- CuGaTeSe (R3m): r2SCAN+rVV10 largest frequency gap in the phonon band structure 7 cm-1